First-principles data

Within PBEsol, NiSi (MnP prototype), (011) twin boundary, C interstitial (solute coverage of one atom per 0.66 nm²) (remark: not checked against measurements) is found to have a segregation energy from an interstitial site in bulk NiSi (negative if bound) (most stable site) of -0.66 eV.